DFT results

Task: estimate the r2SCAN result for Al3N2P [P3m1].
Answer: density of electronic states g(E) within roughly 0.2 eV on either side of the Fermi level 0.083 states/eV per atom

Task: estimate the PBEsol result for YbMg2Sb2 [P-3m1] (-0.75% biaxial strain in the (0001) plane).
Answer: lowest optical phonon frequency at Γ (imaginary shown as negative) 81.16 cm-1

Task: estimate the SevenNet-l3i5 (machine-learned potential) result for In5P2As3 [R3m].
Answer: formation energy per atom -0.2 eV/atom

Q: What does PBE give for CeCuGeH [P-3m1]?
A: The theoretical density is 7.341 g cm⁻³, the ⟨dNN⟩ is 2.134 angstrom, the a-axis lattice constant is 4.167 angstrom, the length of lattice vector c is 8.344 angstrom and the mean distance d_avg of the 4 nearest atoms from the Ge site is 2.480 angstrom.

Task: estimate the PET-OMAD-S (machine-learned potential) result for InAgRb2Br6 [Fm-3m].
Answer: VRH shear modulus G 10.44 GPa, aggregate Young's modulus Y (VRH) 27.78 GPa, stiffness matrix element C11 47.68 GPa, stiffness matrix element C12 17.14 GPa, stiffness matrix element C44 8.06 GPa and Hill-averaged Poisson ratio 0.331

Q: What does PBEsol+D3(BJ) give for MgCdIn4Te8 [F-43m]?
A: The density of electronic states g(E) within roughly 0.4 eV on either side of the Fermi level is 0.134 states/eV per atom.

As measured, ZnS (sphalerite, F-43m) has a formation enthalpy of -206 kJ/mol (298 K).
Task: estimate the r²SCAN+rVV10 result for 4H-zinc sulphide (remark: doubtful: it includes the strain energy of another functional's geometry).
Answer: formation energy per atom -1.0 eV/atom

Q: What does PBEsol give for LaBi2FeO6 [R3]?
A: The cell volume per atom is 15 Å3/atom.

Task: estimate the rev-vdW-DF2 result for ReNbS2Se2 [P3m1].
Answer: theoretical density 7.073 g cm⁻³, ⟨dNN⟩ 2.478 angstrom, a-axis lattice constant 3.346 angstrom, length of lattice vector c 12.14 angstrom and mean distance d_avg of the 6 nearest atoms from the Nb site 2.531 angstrom

Task: estimate the PBE result for Rb2MnTe2 [Ibam] (at 8 GPa).
Answer: net magnetization 1.0 μB/atom

Q: What does PBE give for Sn3Ge5 [P-43m] (remark: doubtful: it includes the strain energy of another functional's geometry)?
A: The formation energy per atom is 0.1 eV/atom.

Task: estimate the MACE-MPA-0 (machine-learned potential) result for NiCoPt2Si4 [Pm].
Answer: VRH shear modulus G 77.70 GPa, aggregate Young's modulus Y (VRH) 204.1 GPa, Hill-averaged Poisson ratio 0.313, aggregate compressional wave velocity VP 5.503 km/s, aggregate shear-wave velocity VS 2.870 km/s and θD from elastic constants 400.1 K

Q: What does PBEsol give for In6AlAs5Sb2 [Cm] (-1% uniaxial strain along [010])?
A: The strain energy Es is 0.656 meV/atom and the axial stress under uniaxial loading (tensile positive) is -0.716 GPa.

Q: What does LDA give for stannite CFTS?
A: The density of electronic states g(E) within roughly 0.2 eV on either side of the Fermi level is 0.445 states/eV per atom, the spin polarisation near the Fermi level is -39.97 % and the largest on-site spin moment is 2.808 μB.

Task: estimate the PBEsol result for Zn2Fe6CSe [P4/mmm].
Answer: cell volume per atom 13 Å3/atom

Task: estimate the LDA result for Ni3TeP3Cl3 [R3] (+1.6% uniaxial strain along [0001]).
Answer: density of electronic states g(E) within roughly 0.2 eV on either side of the Fermi level 0.632 states/eV per atom, strain energy Es 0.459 meV/atom and axial stress under uniaxial loading (tensile positive) 0.452 GPa